Ir_Ti in C49-TiSi₂(021) (Si termination, site depth 1.0 Å), axes a < c < b by rev-vdW-DF2 (remark: this method missed its lab check on pure metals; the real surface would probably be partly covered by its own adatoms) -> reaction energy ΔE for host + Ir(s) → Ir-substituted host + Ti(s) 0.55 eV, segregation energy ΔE_seg referenced to a like site 4.5 Å beneath the surface (negative values favour this site) -1.66 eV
amorphous HfO2 on amorphous SiO2, Hf atom (bonded to 6 O at 2.01 to 2.22 Å; 4.2 Å from the defect's centre; 1.5 Å into the amorphous HfO2 from the interface) at interstitial O (charge -2; 0.3 Å into the amorphous SiO2 from the interface) in a stack by HSE06 ΔSCF (remark: atoms' shifts narrowly missed their lab check; one small model of the interface; includes a wider rearrangement of the stack; atoms move off their sites; the frozen core made Hf's shifts 21% too large in test molecules) -> ΔBE (Hf 4f, same atom, with defect minus without) -0.29 eV
Si(111), with one H on each top Si atom, etch step Cl2(g) → Cl (on a further Si) + Cl (on a further Si), with the surface's Si-Si and Si-Si parted, and Si-H formed (the first reaction of Cl2 near the Ge-Si back bond of (*Si)GeCl3), 1.15 nm² cell by r2SCAN+rVV10 -> ZPE(TS) − ZPE(adsorbed state) -0.01 eV, zero-point correction to the apparent activation barrier, measured from the separated reactants 0.01 eV, zero-point vibrational energy correction to the adsorption energy before reaction 0.02 eV, zero-point energy correction to the reaction energy, from separated reactants to product 0.03 eV
Sn diffusion in bulk bcc Mo by RPBE (remark: the same calculation in r2SCAN missed its lab check) -> Sn_Mo–V_Mo pair migration barrier 1.58 eV